With AMSET without the carriers' screening of phonons (r2SCAN's bands fitted to HSE06's, with spin-orbit coupling), we obtain for ZrGe2O6 (space group P42/mnm) (temperature: 900, bands: hse06, carriers: holes, doping: 19) a S (AMSET, p = 10¹⁹ cm⁻³, T = 900 K) of 483 uV/K, a maximum p-type power factor at 900 K from AMSET of 2.0 μW/(cm K²), a peak thermoelectric power factor (PF) for holes along the most favorable axis calculated with AMSET at 900 K of 2.0 μW/(cm K²), an AMSET p-type PF_best/PF_worst at 900 K and the optimal doping for the best axis of 1.1 and a maximum p-type thermoelectric figure of merit at 900 K (assumed κ_L) of 0.16. Calculations on Ag1 Cu1 Ga1 In1 Te4 (space group I-4, tetragonal) with AMSET without the carriers' screening of phonons (r2SCAN's bands fitted to HSE06's, with spin-orbit coupling) yield a S (AMSET, p = 10¹⁹ cm⁻³, T = 900 K) of 408 uV/K, a Fröhlich scattering rate for holes in the pristine material at 900 K of 69.5 per ps and a Fröhlich scattering fraction for holes in the impurity-free crystal at 900 K of 88 %. Calculations on the strontium zirconium oxide SrZrO3 (space group Pnma, orthorhombic) with AMSET without the carriers' screening of phonons (r2SCAN's bands fitted to HSE06's, with spin-orbit coupling) yield a S (AMSET, p = 10¹⁹ cm⁻³, T = 900 K) of 670 uV/K, a Fröhlich scattering rate for holes in the pristine material at 900 K of 1089.8 per ps, a Fröhlich scattering fraction for holes in the impurity-free crystal at 900 K of 94 % and an AMSET p-type PF_best/PF_worst at 900 K and the optimal doping for the best axis of 1.2. With AMSET without the carriers' screening of phonons (r2SCAN's bands fitted to HSE06's, with spin-orbit coupling), we obtain for the strontium gallium nitride Sr3GaN3 (space group P63/m, hexagonal) (temperature: 900, bands: hse06, carriers: holes, doping: 19) a S (AMSET, p = 10¹⁹ cm⁻³, T = 900 K) of 597 uV/K, a maximum p-type power factor at 900 K from AMSET of 6.3 μW/(cm K²), a peak thermoelectric power factor (PF) for holes along the most favorable axis calculated with AMSET at 900 K of 16.2 μW/(cm K²), an AMSET p-type PF_best/PF_worst at 900 K and the optimal doping for the best axis of 11.5 and a maximum p-type thermoelectric figure of merit at 900 K (assumed κ_L) of 0.48. With AMSET without the carriers' screening of phonons (r2SCAN's bands fitted to HSE06's, with spin-orbit coupling), we obtain for ilmenite-type CuVO3 (space group R-3) (temperature: 900, bands: hse06, carriers: holes, doping: 19) a S (AMSET, p = 10¹⁹ cm⁻³, T = 900 K) of 694 uV/K, a maximum p-type power factor at 900 K from AMSET of 4.0 μW/(cm K²), a peak thermoelectric power factor (PF) for holes along the most favorable axis calculated with AMSET at 900 K of 4.5 μW/(cm K²), an AMSET p-type PF_best/PF_worst at 900 K and the optimal doping for the best axis of 1.5 and a maximum p-type thermoelectric figure of merit at 900 K (assumed κ_L) of 0.34. With AMSET without the carriers' screening of phonons (r2SCAN's bands fitted to HSE06's, with spin-orbit coupling), we obtain for Cu2 S1 Se3 Si1 Zn1 (space group P1, triclinic) (temperature: 900, bands: hse06, carriers: holes, doping: 19) a S (AMSET, p = 10¹⁹ cm⁻³, T = 900 K) of 520 uV/K, a maximum p-type power factor at 900 K from AMSET of 23.2 μW/(cm K²), a peak thermoelectric power factor (PF) for holes along the most favorable axis calculated with AMSET at 900 K of 25.5 μW/(cm K²), an AMSET p-type PF_best/PF_worst at 900 K and the optimal doping for the best axis of 1.2 and a maximum p-type thermoelectric figure of merit at 900 K (assumed κ_L) of 1.11. Calculations on Bi2 O1 Se2 (space group P4/nmm, tetragonal) (temperature: 900, bands: hse06, carriers: holes, doping: 19) with AMSET without the carriers' screening of phonons (r2SCAN's bands fitted to HSE06's, with spin-orbit coupling) yield a S (AMSET, p = 10¹⁹ cm⁻³, T = 900 K) of 114 uV/K, a maximum p-type power factor at 900 K from AMSET of 17.7 μW/(cm K²), a peak thermoelectric power factor (PF) for holes along the most favorable axis calculated with AMSET at 900 K of 26.2 μW/(cm K²), an AMSET p-type PF_best/PF_worst at 900 K and the optimal doping for the best axis of 27.8 and a maximum p-type thermoelectric figure of merit at 900 K (assumed κ_L) of 0.74. With AMSET without the carriers' screening of phonons (r2SCAN's bands fitted to HSE06's, with spin-orbit coupling), we obtain for Ag1 N2 P1 (space group I-42d, tetragonal) (temperature: 900, bands: hse06, carriers: holes, doping: 19) a S (AMSET, p = 10¹⁹ cm⁻³, T = 900 K) of 592 uV/K, a maximum p-type power factor at 900 K from AMSET of 11.0 μW/(cm K²), a peak thermoelectric power factor (PF) for holes along the most favorable axis calculated with AMSET at 900 K of 13.4 μW/(cm K²), an AMSET p-type PF_best/PF_worst at 900 K and the optimal doping for the best axis of 2.1 and a maximum p-type thermoelectric figure of merit at 900 K (assumed κ_L) of 0.76. With AMSET without the carriers' screening of phonons (r2SCAN's bands fitted to HSE06's, with spin-orbit coupling), we obtain for YZrO3 (space group C2) a S (AMSET, p = 10¹⁹ cm⁻³, T = 900 K) of 548 uV/K. With AMSET without the carriers' screening of phonons (r2SCAN's bands fitted to HSE06's, with spin-orbit coupling), we obtain for cubic BaZrO3 (space group Pm-3m, cubic) a S (AMSET, p = 10¹⁹ cm⁻³, T = 900 K) of 631 uV/K, a Fröhlich scattering rate for holes in the pristine material at 900 K of 1104.2 per ps, a Fröhlich scattering fraction for holes in the impurity-free crystal at 900 K of 97 % and an AMSET p-type PF_best/PF_worst at 900 K and the optimal doping for the best axis of 1.0. With AMSET without the carriers' screening of phonons (r2SCAN's bands fitted to HSE06's, with spin-orbit coupling), we obtain for ordered Cd0.25Zn0.75S (space group I-42m, tetragonal) (temperature: 900, bands: hse06, carriers: holes, doping: 19) a S (AMSET, p = 10¹⁹ cm⁻³, T = 900 K) of 538 uV/K, a maximum p-type power factor at 900 K from AMSET of 20.9 μW/(cm K²), a peak thermoelectric power factor (PF) for holes along the most favorable axis calculated with AMSET at 900 K of 20.9 μW/(cm K²), an AMSET p-type PF_best/PF_worst at 900 K and the optimal doping for the best axis of 1.0 and a maximum p-type thermoelectric figure of merit at 900 K (assumed κ_L) of 0.97. With AMSET without the carriers' screening of phonons (r2SCAN's bands fitted to HSE06's, with spin-orbit coupling), we obtain for Se1 Si1 (space group Pnma, orthorhombic) a S (AMSET, p = 10¹⁹ cm⁻³, T = 900 K) of -1 uV/K, a Fröhlich scattering rate for holes in the pristine material at 900 K of 101.8 per ps, a Fröhlich scattering fraction for holes in the impurity-free crystal at 900 K of 57 % and a p-type conductivity at p = 10¹⁹ cm⁻³ and 900 K (AMSET) of 57 S/cm. With AMSET without the carriers' screening of phonons (r2SCAN's bands fitted to HSE06's, with spin-orbit coupling), we obtain for C1 Mg1 N2 (space group R-3m, rhombohedral) (temperature: 900, bands: hse06, carriers: holes, doping: 19) a S (AMSET, p = 10¹⁹ cm⁻³, T = 900 K) of 570 uV/K, a maximum p-type power factor at 900 K from AMSET of 5.4 μW/(cm K²), a peak thermoelectric power factor (PF) for holes along the most favorable axis calculated with AMSET at 900 K of 5.9 μW/(cm K²), an AMSET p-type PF_best/PF_worst at 900 K and the optimal doping for the best axis of 1.2 and a maximum p-type thermoelectric figure of merit at 900 K (assumed κ_L) of 0.39. With AMSET without the carriers' screening of phonons (r2SCAN's bands fitted to HSE06's, with spin-orbit coupling), we obtain for Mg4ZnSe5 (space group Cmc21) (temperature: 900, bands: hse06, carriers: holes, doping: 19) a S (AMSET, p = 10¹⁹ cm⁻³, T = 900 K) of 501 uV/K, a maximum p-type power factor at 900 K from AMSET of 4.4 μW/(cm K²), a peak thermoelectric power factor (PF) for holes along the most favorable axis calculated with AMSET at 900 K of 6.8 μW/(cm K²), an AMSET p-type PF_best/PF_worst at 900 K and the optimal doping for the best axis of 3.6 and a maximum p-type thermoelectric figure of merit at 900 K (assumed κ_L) of 0.34. With AMSET without the carriers' screening of phonons (r2SCAN's bands fitted to HSE06's, with spin-orbit coupling), we obtain for Bi2 O1 S2 (space group P4/nmm, tetragonal) (temperature: 900, bands: hse06, carriers: holes, doping: 19) a S (AMSET, p = 10¹⁹ cm⁻³, T = 900 K) of 305 uV/K, a maximum p-type power factor at 900 K from AMSET of 16.4 μW/(cm K²), a peak thermoelectric power factor (PF) for holes along the most favorable axis calculated with AMSET at 900 K of 24.5 μW/(cm K²), an AMSET p-type PF_best/PF_worst at 900 K and the optimal doping for the best axis of 275.8 and a maximum p-type thermoelectric figure of merit at 900 K (assumed κ_L) of 0.96. With AMSET without the carriers' screening of phonons (r2SCAN's bands fitted to HSE06's, with spin-orbit coupling), we obtain for the magnesium zinc arsenide Mg2ZnAs2 (space group P3m1, trigonal) (temperature: 900, bands: hse06, carriers: holes, doping: 19) a S (AMSET, p = 10¹⁹ cm⁻³, T = 900 K) of 422 uV/K, a maximum p-type power factor at 900 K from AMSET of 15.9 μW/(cm K²), a peak thermoelectric power factor (PF) for holes along the most favorable axis calculated with AMSET at 900 K of 17.4 μW/(cm K²), an AMSET p-type PF_best/PF_worst at 900 K and the optimal doping for the best axis of 1.3 and a maximum p-type thermoelectric figure of merit at 900 K (assumed κ_L) of 0.60. With AMSET without the carriers' screening of phonons (r2SCAN's bands fitted to HSE06's, with spin-orbit coupling), we obtain for ordered InAs0.5P0.5 (space group P-4m2, tetragonal) a S (AMSET, p = 10¹⁹ cm⁻³, T = 900 K) of 446 uV/K, a Fröhlich scattering rate for holes in the pristine material at 900 K of 78.4 per ps and a Fröhlich scattering fraction for holes in the impurity-free crystal at 900 K of 85 %.